First-principles data

Ga8P4As3Sb (P3m1) | PET-MAD-S 1.6+D3(BJ) (machine-learned potential) | cell volume per atom: 21.8 Å^3/atom
Cs2Ca2SbBi (P4mm) | DFT-HSE06 | cell volume per atom: 44.8 Å^3/atom